compound  symmetry  system  functional  remark  result
HfSiO4  I41/amd  La on Hf's site next to Ti on Hf's site, charge +1, spin 1, about C1 symmetry, nucleus: Hf with 8 O at 2.04 to 2.29 Å, 8.56 Å from the atom with the most spin  DD-PBE0 on HSE06 geometries  -  integrated spin magnetization in the atom's Voronoi volume -0.013 electrons
an O vacancy with added H near the interface of amorphous ZrO2 on amorphous SiO2  -  1.2 Å into the amorphous ZrO2 from interface 1  r²SCAN  one site in one model; a metastable level in HSE06; the passivant doesn't stay bonded at the defect; includes a wider rearrangement of the stack; the same calculation in HSE06 missed its lab check  trap energy E_T − E_V for the +2/+1 transition, with respect to the a-ZrO2 valence band 1.80 eV
clean GaN(10-10) surface after uptake of 8.1 H atoms/nm²  -  reaction H(g) → H(surface), in-plane supercell area: 0.99 nm2  RPBE//r2SCAN+rVV10  not checked against measurements  mean differential reaction energy over the range from zero to this coverage -3.08 eV
cubic diamond (carbon)  -  Pd_C, charge 0, spin 1, about C3v symmetry, nucleus: C with 4 C at 1.52 to 1.55 Å, 3.87 Å from the atom with the most spin, mean of 3 alike  HSE06  -  smallest-magnitude principal value of the ¹³C hyperfine tensor 8.97 MHz; intermediate-magnitude principal value of the ¹³C hyperfine tensor 9.12 MHz; largest-magnitude principal value of the ¹³C hyperfine tensor 12.7 MHz; core polarisation term of the ¹³C isotropic HFCC -0.98 MHz
the reaction Ti(N(CH3)2)4(g) + 3/2 SiH3Cl(g) → TiSi(s) + 1/2 SiHCl3(g) + 4 CH3NCH2(g) + 4 H2(g)  -  -  ωB97M-V with measured sublimation enthalpies and rev-vdW-DF2's formation energy of the solid  this method missed its lab check  reaction enthalpy at 298 K 3.55 eV
amorphous In-Ga-Zn oxide (In:Ga:Zn = 2:1:1)  -  O atom (of a hydroxyl; neighbours Zn at 2.02 Å (which has 5 O), In at 2.19 Å (6 O), In at 2.56 Å (5 O); H at 0.981 Å; 0.98 Å from the defect) at two interstitial H from a split H2 (charge 0; as one H on metal and a hydroxyl; the metals nearest to either H are In at 1.7 Å, Zn at 2.5 Å, Ga at 2.6 Å, In at 2.6 Å and Ga at 3.0 Å)  HSE06 on r2SCAN geometries  such values missed their lab check; a learned potential made the glass; the structure isn't a minimum in HSE06; the sign means little, as η is near 1  ¹⁷O NMR quadrupolar coupling parameter C_Q 5.69 MHz; electric-field-gradient (EFG) asymmetry η 0.89
gallium(III) phosphide  F-43m, cubic  primary knock-on gallium atom, 4-fold coordinated by P, 144 atoms in the cell, 0 K, knock-on direction ≈3° from [100] and 53° from an outward bond vector, P atom 4.2 Å ahead and 1.8 Å off that line, one run with recoil energy 18.8 eV  r2SCAN molecular dynamics  -  PKA kinetic energy at t = 59.41 fs 5.39 eV; PKA kinetic energy at t = 86.4 fs 0.07 eV; PKA kinetic energy at t = 132.57 fs 0.11 eV; PKA kinetic energy at t = 194.89 fs 0.02 eV; PKA kinetic energy at t = 294.03 fs 0.30 eV; PKA kinetic energy at t = 434.9 fs 0.05 eV
H/Al(111) at a coverage of 7.3 atoms/nm²  -  recoil ejection of AlH from the surface, kick along the outward normal to the group AlH as a whole, which has 2 Al-Al and 3 Al-H bonds to the surface and whose Al lies 1.58 Å below the highest atom, 0.83 nm² cell at 0 K, one trajectory after a recoil of 3.967 eV, the departing fragment being the kicked atoms with any ligands that hung on them, less any that have broken away  r2SCAN molecular dynamics  the fragment may still share charge with the slab where its flight was stopped  peak retarding force on the leaving fragment 2.99 eV/Å; rise of the departing fragment at the maximum attractive force 1.08 angstrom
bare Ge(100) p(2×2) surface with tilted dimers  -  C atom (in C4H13N2Si; bonded to 3 H and N; one of 4 alike) of the adsorbed product of the step SiH(NMe2)3 → SiH(NMe2)2* + NMe2*, surface coverage 0.78 nm⁻²  HSE06 ΔSCF on r2SCAN+rVV10 geometries  not checked against measurements; the product may have lower forms  C 1s core-electron binding energy shift (ΔCEBE) from C attached to 3 H and one N in gaseous (Me2N)3SiH -0.36 eV
In-Ga-Zn oxide (amorphous, 2:1:2 metal atomic ratio)  -  Zn atom (bonded to 4 O at 1.95 to 2.12 Å), non-defective cell, melt-quench realization 5  r²SCAN  such values missed their lab check; a learned potential made the glass  C_Q(⁶⁷Zn) 19.5 MHz; electric-field-gradient (EFG) asymmetry η 0.48
4H-silicon carbide  P63mc, hexagonal  Ca_C, 4H polytype, C site of h type, +3 charge state, 1 unpaired electron, Ca moved off the substitutional position, 1×10^20 cm⁻³ defects, no phonon–carrier scattering  HSE06 (partly with r2SCAN force constants) + T-matrix and Boltzmann transport  the same calculation in r2SCAN missed its lab check on dopants that give free carriers; the defect's scattering is probably a little low; leaves out scattering by the defect's spin or reorientation; may not be converged in the phonon mesh; rough, as its electronic state depends on the k-points  phonon thermal conductivity normal to the c-axis at 300 K 125 W/m·K; phonon thermal conductivity parallel to the c-axis at T = 300 K 120 W/m·K
fourth transition state in the aqueous cleavage of the Si-N bond of Si(NH2)2(OH)-N(SiH3)2 (a cluster model of silicon nitride) by two HF  -  3 further explicit waters, etchant at 1 mol/L, its parts already together, associative path; at this point: 2 H transfers  ωB97M-V/SMD//B3LYP-D4  -  Si(central)–N(leaving) Wiberg index 0.46; central Si atomic charge (IAO) 1.84 e; IAO atomic charge on the departing N atom -1.11 e
otherwise adsorbate-free InN(11-20) surface  -  reaction Cl* + H* → HCl(g) (recombinative desorption) at two bonded surface atoms (In-Cl and N-H), 1.40 nm² simulation cell  rev-vdW-DF2//r2SCAN+rVV10  r2SCAN+rVV10 missed its lab check on barriers; no saddle was found  energy barrier 2.41 eV
Si(100)-(2×1), with one H on each dimer atom  -  C atom (in C11H21O2; bonded to 3 H and C; one of 6 alike) of reacted 2,2,6,6-tetramethyl-3,5-heptanedione (enol) (turned into C11H21O2 (with H from the slab, on Si)), coverage 0.42 per nm²  r2SCAN ΔSCF on r2SCAN+rVV10 geometries  not checked against measurements; other products may be lower  core-level C 1s binding-energy shift (relative to C bonded to 3 H and C in gaseous Hthd, a mean over 6 such atoms) -0.95 eV; initial-state part of the C 1s shift (relative to C bonded to 3 H and C in gaseous Hthd, a mean over 6 such atoms) -0.14 eV; final-state (screening) part of the C 1s shift (relative to C bonded to 3 H and C in gaseous Hthd, a mean over 6 such atoms) -0.81 eV
α-quartz SiO2  P3221  Ge on Si's site next to interstitial Cu, charge +2, spin 1/2, about C1 symmetry, nucleus: O with 2 Si at 1.65 to 1.67 Å and 1 Cu at 2.24 Å, 2.24 Å from the atom with the most spin  r2SCAN on HSE06 geometries  in a test radical the isotropic part was over 25% off the all-electron value  a_iso(¹⁷O) -22.9 MHz; anisotropic ¹⁷O hyperfine coupling constant b (A∥ = a + 2b) -8.45 MHz
zinc at the Σ3 (111) coherent twin boundary with a [1-10] tilt axis in fcc iridium  -  replacing Ir, 1.3 solute atoms per nm²  r²SCAN  -  minimum Zn-Ir internuclear distance 2.72 angstrom; QTAIM (Bader) atomic charge of the Zn solute 0.69 e; dilation normal to the GB plane relative to the clean GB -0.01 angstrom
Au at the Σ11 (332)[1-10] symmetric tilt grain boundary in bcc Mo  -  substituting for Mo 3.8 Å from the boundary plane, one solute atom per 0.93 nm²  r²SCAN  this method missed its lab check  E_seg relative to a substitutional site in bulk Mo (negative if bound) -0.45 eV
indium gallium zinc oxide  R3m, rhombohedral  Co_Zn, ordered model, q = 0, 3 unpaired e⁻, orientational average  PBEsol (partly with r2SCAN force constants) + T-matrix and Boltzmann transport  the same calculation in r2SCAN missed its lab check; leaves out scattering by the defect's spin or reorientation; the real, disordered material conducts heat much less well; sensitive to a small gap between the defect's levels  κ_L at 300 K with 1 × 10¹⁷ defects/cm³ 22.7 W/m·K; phononic thermal conductivity at 300 K with 1 × 10¹⁸ defects per cubic centimeter 22.7 W/m·K; phonon thermal conductivity at 300 K and a defect density of 1 × 10¹⁹ cm⁻³ 22.7 W/m·K; phononic thermal conductivity at 300 K with 1 × 10²⁰ defects per cubic centimeter 22.4 W/m·K; lattice thermal conductivity (LTC) with 1 × 10^21 defects/cm^3 at T = 300 K 20.5 W/m·K
amorphous ternary oxide containing indium and gallium in a mole ratio of 1 to 1  -  O atom (bonded to 1 In and 2 Ga; 3.15 Å from the defect) at an O vacancy holding one H (charge -1; as H on metal; the missing O was bonded to 1 In and 2 Ga; nearest metals Ga at 1.6 Å, Ga at 1.6 Å, In at 2.3 Å, In at 3.4 Å and Ga at 3.6 Å)  r²SCAN  such values missed their lab check; a learned potential made the glass; metals trap two of the electrons, and in HSE06 such forms are almost never as stable as charge +1  ¹⁷O NMR quadrupolar coupling parameter C_Q 4.98 MHz; electric-field-gradient (EFG) asymmetry η 0.22
HfZrO4  Pc  Ta on Hf's site next to Y on Zr's site, polar orthorhombic phase, Hf and Zr in alternate (001) planes, charge -1, spin 1/2, about C1 symmetry, nucleus: O with 1 Ta at 2.09 Å, 2 Zr at 2.13 to 2.25 Å and 1 Hf at 2.28 Å, 2.09 Å from the atom with the most spin  HSE06  -  smallest-magnitude principal value of the ¹⁷O hyperfine tensor -3.16 MHz; ¹⁷O principal hyperfine coupling constant (middle by magnitude) 4.11 MHz; largest-magnitude principal value of the ¹⁷O hyperfine tensor 5.71 MHz; A_iso^core(¹⁷O) 0.35 MHz
W  Im-3m  Pt on W's site at the ⟨100⟩ edge dislocation, Burgers vector ⟨100⟩, line along ⟨011⟩, glide plane (011), one defect per 8.9 Å of line  PBEsol  -  Pt nearest-neighbour distance in bulk 2.77 angstrom; Löwdin charge of Pt in the bulk 0.41 e
clean α-MoO3(010)  -  ligand transfer O* + POCl3 → O-POCl2* + Cl*, which hands Cl to a top Mo atom (originally bonded to 6 O), in-plane supercell area: 1.29 nm2  r2SCAN+rVV10  not checked against measurements; the slab may be too thin  ΔE_ads before reaction (negative if bound) -0.52 eV; ΔE_rxn (separated reactants → product) 0.18 eV
Re  P63/mmc  free-standing 3.11 nm thick (10-10) film, 26 atomic layers, both faces Re-terminated and cut 0.80 Å above the next layer, 300 K, current along [1-210], by projection on atomic spheres  r²SCAN  -  ballistic conductance projected onto layer 7 from the top, normalized to the total 3.8 %; ballistic conductance projected onto layer 8 from the top, normalized to the total 3.6 %; ballistic conductance projected onto layer 9 from the top, normalized to the total 3.5 %; ballistic conductance projected onto layer 10 from the top, normalized to the total 3.5 %; ballistic conductance projected onto layer 11 from the top, normalized to the total 3.6 %; ballistic conductance projected onto layer 12 from the top, normalized to the total 3.6 %
monolayer of MoS2 with S replaced by Cl at 2.9 per nm²  -  recoil ejection of MoCl from the surface, E_kick = 14.76 eV away from the surface along its normal, on MoCl as a whole incl. bridging ligands, single run, 4 Mo-S, 1 Mo-Cl and 2 Cl-Mo anchoring bonds, Mo 1.90 Å below the topmost atom, 1.40 nm² cell, 0 K, fragment tracked as kicked atoms with attached ligands, dissociated ones removed  r2SCAN molecular dynamics  -  inward force on the departing fragment at 125.67 fs 1.51 eV/Å; inward force on the departing fragment at 151.87 fs 1.34 eV/Å; inward force on the departing fragment at 183.35 fs 1.48 eV/Å; inward force on the departing fragment at 230.36 fs 1.48 eV/Å; inward force on the departing fragment at 287.92 fs 1.52 eV/Å; inward force on the departing fragment at 351.61 fs 1.23 eV/Å
single V atom on freestanding 1T-PtS2 monolayer with two S vacancies at nearest sites on opposite faces  -  adsorption geometry, 46-atom sheet under periodic boundary conditions  r2SCAN+rVV10  -  highest occupied level relative to vacuum on the atom side -5.96 eV; E_LUMO − E_vac (atom side) -4.87 eV
zinc-blende SiGe  -  Ni_Si, ordered alloy phase, defect charge -2, spin quantum number 1, local symmetry close to C_3v  PBEsol on HSE06 geometries  not a gapped ground state in this method  total germanium spin population 0.80 electrons; total nickel spin population 0.87 electrons; total silicon spin population 0.32 electrons
amorphous ternary oxide containing gallium and zinc in a mole ratio of 1 to 1  -  O atom (bonded to 1 Ga and 2 Zn; 2.84 Å from the defect) at an O vacancy holding one H (charge -1; as H on metal; the missing O was bonded to 1 Ga and 3 Zn; nearest metals Ga at 1.8 Å, Zn at 2.6 Å, Zn at 2.6 Å, Zn at 2.7 Å and Ga at 2.8 Å)  HSE06 on r2SCAN geometries  such values missed their lab check; a learned potential made the glass; metals trap two of the electrons; includes a lasting rearrangement of the glass  ¹⁷O NMR quadrupolar coupling parameter C_Q 3.55 MHz
amorphous-phase AlOF  -  ligand transfer F* + AlCl3 → Cl* + AlFCl2, which hands Cl to a top Al atom (originally bonded to 4 F and 2 O), in-plane supercell area: 1.39 nm2  ωB97M-V//r2SCAN+rVV10  not checked against measurements; one site of one small amorphous model; the starting site has a lower form  ΔE_ads before reaction (negative if bound) -1.78 eV; reaction energy at infinite separation of both reactants and products 0.05 eV; ΔE from separated reactants to adsorbed products, prior to desorption -1.67 eV; product desorption energy 1.72 eV
2H-WS2 (P63/mmc) with Hf on 4.17% of the W sites (7.7×10²⁰ cm⁻³)  -  bulk layered crystal, periodic array of neutral dopants, at the undoped r2SCAN+rVV10 lattice, no spin-orbit coupling  r2SCAN on r2SCAN+rVV10 geometries  not checked against measurements; its carriers just fill a band of the ordered array, and might be free in a random alloy  host-core-aligned shift of the valence band maximum (VBM) with doping 0.137 eV; remaining spectral weight at the top of the valence band 89 %; atom-projected weight of Hf at the valence band edge E_V 3.2 %; doping-induced conduction band edge shift (aligned at the host cores) 0.049 eV; retained spectral weight at the conduction band minimum (CBM) 95 %; proportion of the CBM wavefunction residing on Hf 0.4 %
Al3 Ni2  P-3m1, trigonal  Au_Ni, chemical-potential range limited by precipitation of the pure elements or by vacancies forming spontaneously, without other compounds as competing phases  RPBE on r2SCAN geometries  not checked against measurements  heat of solution of bulk gold at the Ni-rich limit 0.71 eV; heat of solution of bulk gold at the Al-rich limit -0.78 eV
AlP (F-43m) with C on 6.25% of the Al sites (1.5×10²¹ cm⁻³)  -  periodic array of neutral dopants, at the undoped r2SCAN lattice, no spin-orbit coupling  HSE06 on r2SCAN geometries  not checked against measurements  calculated E_C − E_V of the undoped host 2.284 eV
one Sn atom on substrate-free monolayer 1H-MoSe2 with an isolated O_Se point defect in the top Se sublayer  -  adsorption site on approach from below  r2SCAN+rVV10  this method missed its lab check  height above the mid-plane of the sheet -4.36 angstrom